compound & system & method & remark & out-of-plane polar cation-anion offset in cation plane 1 [Å] & out-of-plane polar cation-anion offset in cation plane 2 [Å] & out-of-plane polar cation-anion offset in cation plane 3 [Å] & out-of-plane polar cation-anion offset in cation plane 4 [Å] & out-of-plane polar cation-anion offset in cation plane 5 [Å] & out-of-plane polar cation-anion offset in cation plane 6 [Å] \\
\hline
shorted parallel-plate capacitor made of (0001)-oriented WZ Al$_{0.67}$Sc$_{0.33}$N and (111)-oriented, titanium-terminated TiN electrodes & 8 cation planes thick, ordered alloy with zigzag chains of the rarer cation, rock-salt TiN strained to fit the film, abrupt single-domain model, polarized from bottom to top, with one added N atom in the layer of cation plane 5 from the bottom, one per 55 Å², neutral cell, planes counted from the interface that the polarization points away from & r2SCAN+rVV10 & not checked against measurements; the electrode is strained by up to 5.6% & 0.67 & 0.57 & 0.58 & 0.59 & 0.53 & 0.47 \\
a shorted capacitor of wurtzite Ga0.67Sc0.33N (0001) between Mo(110) electrodes & 8 cation planes thick, ordered alloy with zigzag chains of the rarer cation, bcc Mo strained to fit the film, single domain, planes counted from the interface that the polarization points away from & r2SCAN+rVV10 & not checked against measurements; the electrode is strained by up to 5.2%; an interface reacted & 0.89 & 0.58 & 0.58 & 0.59 & 0.60 & 0.60 \\
WZ Al$_{0.67}$Sc$_{0.33}$N(0001) between (0001)-oriented ruthenium plates with no voltage across them & 8 cation planes thick, ordered alloy with zigzag chains of the rarer cation, hcp Ru strained to fit the film, abrupt single-domain model, polarized from bottom to top, with one N moved from the film's outermost layer into the electrode at the bottom interface, one per 83 Å², neutral cell, planes counted from the interface that the polarization points away from & r2SCAN+rVV10 & not checked against measurements & 0.46 & 0.50 & 0.51 & 0.52 & 0.52 & 0.51 \\
w-Al$_{0.67}$Sc$_{0.33}$N(0001) capacitor (Mo(110) electrodes, shorted, V = 0) & 8 cation planes thick, ordered alloy with zigzag chains of the rarer cation, bcc Mo strained to fit the film, single domain, with 1/3 O added for each outermost cation at its top interface, polarized away from the top interface, planes counted from the interface that the polarization points away from & r2SCAN+rVV10 & not checked against measurements; an interface reacted & 0.94 & 0.51 & 0.51 & 0.51 & 0.51 & 0.51 \\
w-AlN(0001) capacitor (Pt(111) electrodes, shorted, V = 0) & 8 cation planes thick, fcc Pt strained to fit the film, abrupt single-domain model, with 1/3 H added for each outermost cation at its top interface, polarized toward the top interface, planes counted from the interface that the polarization points away from & r2SCAN+rVV10 & not checked against measurements; an electrode reconstructed & 0.51 & 0.58 & 0.59 & 0.59 & 0.59 & 0.59 \\
w-Al$_{0.67}$Sc$_{0.33}$N(0001) capacitor (Pt(111) electrodes, shorted, V = 0) & 8 cation planes thick, ordered alloy with zigzag chains of the rarer cation, fcc Pt strained to fit the film, abrupt single-domain model, polarized from bottom to top, with one N vacancy in the layer of cation plane 2 from the bottom, one per 55 Å², neutral cell, planes counted from the interface that the polarization points away from & r2SCAN+rVV10 & not checked against measurements & 0.32 & 0.49 & 0.51 & 0.52 & 0.51 & 0.51 \\
a shorted capacitor of polar (Pca21) Hf0.5Zr0.5O2 (111) between Pt(111) electrodes & 6 cation planes thick, ordered alloy, fcc Pt strained to fit the film, abrupt single-domain model, polarization counted from cubic fluorite, with 1/2 O added for each outermost cation at its top interface, polarized toward the top interface, planes counted from the interface that the polarization points away from & r2SCAN+rVV10 & not checked against measurements; an electrode reconstructed; the film became distorted at an interface & 0.18 & 0.22 & 0.22 & 0.22 & 0.23 & 0.28 \\
(111)-oriented polar orthorhombic ZrO$_{2}$ (space group Pca2_1) between short-circuited (0001)-oriented ruthenium electrodes & 6 cation planes thick, hcp Ru strained to fit the film, abrupt single-domain model, polarization counted from cubic fluorite, with 1/2 O added for each outermost cation at its top interface, polarized away from the top interface, planes counted from the interface that the polarization points away from & r2SCAN+rVV10 & not checked against measurements & 0.17 & 0.15 & 0.16 & 0.16 & 0.16 & 0.21 \\